Q: What does DFT (PBE) give for α-cristobalite SiO2 [P41212]?
A: The energy relative to the C2221 structure is -1.02 meV/atom.